Simulation summary

When PbSnS2 (P21/c) (temperature: 600, bands: hse06, carriers: electrons, doping: 19) is calculated with strained cells' levels (r²SCAN, without spin-orbit coupling), the electron deformation potential is 1.8 eV.